Calculated properties

At the r2SCAN level, ordered YGaAl0.5In0.5N3 (space group P1, no. 1) (+1.6% biaxial strain parallel to (001), zero out-of-plane strain) shows an electron effective mass of 0.35 m0.